Calculated properties

compound; symmetry; functional; result
orthorhombic AgMgSc; Pnma, No. 62; r²SCAN; "ħω_p 3.09 eV; v_F,rms 3.16 ×10⁵ m/s; interconnect figure of merit ρλ 17.7 ×10⁻¹⁶ Ω m²; lowest Drude plasma frequency 2.63 eV; ω_p,max 3.32 eV; resistivity × MFP along the best axis 16.0 ×10⁻¹⁶ Ω m²"
orthorhombic In4Rh2La; Pnma, No. 62; r²SCAN; "ħω_p 3.19 eV; v_F,rms 3.69 ×10⁵ m/s; interconnect figure of merit ρλ 19.3 ×10⁻¹⁶ Ω m²; lowest Drude plasma frequency 2.28 eV; ω_p,max 4.32 eV; resistivity × MFP along the best axis 11.4 ×10⁻¹⁶ Ω m²"
trigonal Al2Ti3Hf; P-3m1, No. 164; r²SCAN; "ħω_p 3.37 eV; v_F,rms 2.84 ×10⁵ m/s; interconnect figure of merit ρλ 12.8 ×10⁻¹⁶ Ω m²; lowest Drude plasma frequency 3.05 eV; ω_p,max 3.93 eV; resistivity × MFP along the best axis 10.0 ×10⁻¹⁶ Ω m²"
tetragonal PaMn2O6; I4/mmm, No. 139; r²SCAN+U; "ħω_p 3.26 eV; v_F,rms 5.20 ×10⁵ m/s; interconnect figure of merit ρλ 31.2 ×10⁻¹⁶ Ω m²; lowest Drude plasma frequency 0.19 eV; ω_p,max 3.98 eV; resistivity × MFP along the best axis 20.9 ×10⁻¹⁶ Ω m²"
orthorhombic Zn2CoLa5; Pbam, No. 55; r²SCAN; "ħω_p 2.31 eV; v_F,rms 2.30 ×10⁵ m/s; interconnect figure of merit ρλ 22.3 ×10⁻¹⁶ Ω m²; lowest Drude plasma frequency 1.76 eV; ω_p,max 2.97 eV; resistivity × MFP along the best axis 13.7 ×10⁻¹⁶ Ω m²"
tetragonal Al2GaZnSr; I4mm, No. 107; r²SCAN; "ħω_p 4.84 eV; v_F,rms 9.07 ×10⁵ m/s; interconnect figure of merit ρλ 20.0 ×10⁻¹⁶ Ω m²; lowest Drude plasma frequency 2.54 eV; ω_p,max 5.65 eV; resistivity × MFP along the best axis 14.9 ×10⁻¹⁶ Ω m²"
cubic Rh6Mn2B; Fm-3m, No. 225; r²SCAN; "ħω_p 4.02 eV; v_F,rms 3.38 ×10⁵ m/s; interconnect figure of merit ρλ 11.1 ×10⁻¹⁶ Ω m²"
LiPdPb; P63/mmc; r²SCAN; "ħω_p 6.46 eV; v_F,rms 9.47 ×10⁵ m/s; interconnect figure of merit ρλ 11.4 ×10⁻¹⁶ Ω m²; lowest Drude plasma frequency 6.34 eV; ω_p,max 6.70 eV; resistivity × MFP along the best axis 10.7 ×10⁻¹⁶ Ω m²"
Zn5Ga; P-62m; r²SCAN; "ħω_p 8.11 eV; v_F,rms 12.9 ×10⁵ m/s; interconnect figure of merit ρλ 10.3 ×10⁻¹⁶ Ω m²; lowest Drude plasma frequency 7.21 eV; ω_p,max 9.67 eV; resistivity × MFP along the best axis 8.02 ×10⁻¹⁶ Ω m²"
orthorhombic InCo2La2; Cmmm, No. 65; r²SCAN; "ħω_p 2.79 eV; v_F,rms 4.01 ×10⁵ m/s; interconnect figure of merit ρλ 27.1 ×10⁻¹⁶ Ω m²; lowest Drude plasma frequency 1.81 eV; ω_p,max 3.34 eV; resistivity × MFP along the best axis 19.4 ×10⁻¹⁶ Ω m²"
tetragonal Cu2Pd5Ta; I4/mmm, No. 139; r²SCAN; "ħω_p 3.34 eV; v_F,rms 4.42 ×10⁵ m/s; interconnect figure of merit ρλ 21.4 ×10⁻¹⁶ Ω m²; lowest Drude plasma frequency 3.16 eV; ω_p,max 3.68 eV; resistivity × MFP along the best axis 21.3 ×10⁻¹⁶ Ω m²"
tetragonal ZnRu2Mo; P4/mmm, No. 123; r²SCAN; "ħω_p 4.87 eV; v_F,rms 4.49 ×10⁵ m/s; interconnect figure of merit ρλ 10.4 ×10⁻¹⁶ Ω m²; lowest Drude plasma frequency 2.64 eV; ω_p,max 5.67 eV; resistivity × MFP along the best axis 7.77 ×10⁻¹⁶ Ω m²"